Calculated properties

1. AgPdO₃ (#65), Ag_{Pd}[0] defect, simulation box of 30 atoms: HSE06 density of states within about 0.4 eV of the Fermi level 0.231 states/eV per atom
2. MoNbTi₂Se₈ (#1): GFN1-xTB (tight binding) density of states within about 0.4 eV of the Fermi level 0.943 states/eV per atom
3. Zr2Ta2WC5 (C2/m), Si substituting for C (next to 3 Ta and 3 Zr), 1 in 15: r2SCAN density of states within about 0.4 eV of the Fermi level 0.260 states/eV per atom
4. BaIrNiZn (R3m), Ga substituting for Zn, 1 in 8: LDA density of states within about 0.4 eV of the Fermi level 0.730 states/eV per atom
5. Sn₅Ge₅Si₂ (#8), Si_{Ge}[0] defect (next to 2 Ge and 2 Sn), simulation box of 36 atoms: HSE06 density of states within about 0.4 eV of the Fermi level 0.032 states/eV per atom
6. Co₆BSi₂ (#189), V_{Si}[0] defect, simulation box of 27 atoms: PBEsol density of states within about 0.4 eV of the Fermi level 1.103 states/eV per atom, spin polarisation near the Fermi level -45.82 %, net spin moment of the cell 15.81 μB, largest spin moment on one atom 1.128 μB
7. Ni₂Ti₁₃ (#2), Mo_{Ti} defect (next to 3 Ni and 11 Ti), Mo doping level: 3.85%: AM05 density of states within about 0.4 eV of the Fermi level 1.333 states/eV per atom
8. Sc3Si (Pnma), neutral Sc vacancy (3-fold site), 32-atom cell: HSE06 density of states within about 0.4 eV of the Fermi level 0.768 states/eV per atom
9. TiHf₅N₆ (#10), Cl_{N} defect (site 4 of 4), 1 out of 12: LDA density of states within about 0.4 eV of the Fermi level 0.341 states/eV per atom
10. Sn3Ge7Si2 (P3m1): vdW-DF-cx (remark: doubtful) density of states within about 0.4 eV of the Fermi level 0.173 states/eV per atom
11. Ba₃Ge₂Te₆ (#139), V_{Te}[0] defect (6-fold site), simulation box of 33 atoms: MS-B86bl density of states within about 0.4 eV of the Fermi level 0.174 states/eV per atom
12. Pd₄Y₃Mg (#123), Bᵢ[0] defect, simulation box of 32 atoms: PBEsol density of states within about 0.4 eV of the Fermi level 0.517 states/eV per atom
13. Cu3Au-type SnNi₃, Ru_{Sn} defect, 1 out of 8: r2SCAN density of states within about 0.4 eV of the Fermi level 0.743 states/eV per atom, spin polarisation near the Fermi level -20.45 %, largest spin moment on one atom 1.638 μB
14. AlTi₃ (#139), Zn_{Al} defect, 1 out of 9: LDA density of states within about 0.4 eV of the Fermi level 1.103 states/eV per atom
15. Cd₂Yb (#194), Yb_{Cd}[0] defect (6-fold site), simulation box of 36 atoms: r2SCAN (remark: doubtful) density of states within about 0.4 eV of the Fermi level 3.711 states/eV per atom
16. A15 Mo3Ge (Pm-3n), Mg substituting for Ge, 1 in 8: HSE06 density of states within about 0.4 eV of the Fermi level 0.400 states/eV per atom
17. Ir₃TiCa₂ (#194): optB88-vdW density of states within about 0.4 eV of the Fermi level 0.682 states/eV per atom
18. SnGe (R-3m), Al substituting for Sn (next to 4 Ge), 1 in 16: r2SCAN density of states within about 0.4 eV of the Fermi level 0.107 states/eV per atom
19. BaTi4O6 (P4/mmm): HSE06 density of states within about 0.4 eV of the Fermi level 0.312 states/eV per atom
20. ZnCu₆Pt₅ (#71): PBEsol density of states within about 0.4 eV of the Fermi level 0.649 states/eV per atom, shear modulus (Hill average) 66.63 GPa, Young's modulus (Hill average) 180.9 GPa, Poisson's ratio (Hill average) 0.357, longitudinal speed of sound in a polycrystal 4.474 km/s, transverse speed of sound in a polycrystal 2.107 km/s
21. In₇Pt₃ (#229), Ti_{In} defect (4-fold site), 1 out of 28: HSE06 density of states within about 0.4 eV of the Fermi level 0.265 states/eV per atom
22. Cu₆AgIr (#123), V_{Ag}[0] defect, simulation box of 32 atoms: r²SCAN+SOC density of states within about 0.4 eV of the Fermi level 0.595 states/eV per atom
23. ScAsTe (#129), Si_{As} defect, 1 out of 8: optB86b-vdW density of states within about 0.4 eV of the Fermi level 0.331 states/eV per atom
24. Sc₈P₃S₄O (#166), Te_{S} defect (site 1 of 2), 1 out of 8: PBEsol density of states within about 0.4 eV of the Fermi level 0.399 states/eV per atom
25. Cr3C2 (Cmcm), Mn substituting for Cr (site 1 of 2), 1 in 18: HSE03+SOC density of states within about 0.4 eV of the Fermi level 0.572 states/eV per atom
26. WTaGeSi₃ (#99), Nb_{W} defect, 1 out of 4: r2SCAN density of states within about 0.4 eV of the Fermi level 0.236 states/eV per atom
27. Sn₆V₆Y (#191): r2SCAN density of states within about 0.4 eV of the Fermi level 0.563 states/eV per atom
28. Ti₆CSb₂ (#189): SOGGA density of states within about 0.4 eV of the Fermi level 0.920 states/eV per atom
29. CoRu₃Sc₂ (#166), Sc_{Ru}[0] defect, simulation box of 24 atoms: PBEsol density of states within about 0.4 eV of the Fermi level 0.987 states/eV per atom, spin polarisation near the Fermi level -11.93 %, net spin moment of the cell 1.899 μB, largest spin moment on one atom 0.613 μB
30. Pd₄ScLa₂Si₃ (#21), As_{Si} defect (5-fold site), 1 out of 9: PBEsol density of states within about 0.4 eV of the Fermi level 0.633 states/eV per atom
31. Zr₃C₂O (#12), N_{O} defect, 1 out of 6: HSEsol density of states within about 0.4 eV of the Fermi level 0.203 states/eV per atom
32. MoWSi₂ (#99), Mn_{Mo} defect, 1 out of 8: HSE12s density of states within about 0.4 eV of the Fermi level 0.274 states/eV per atom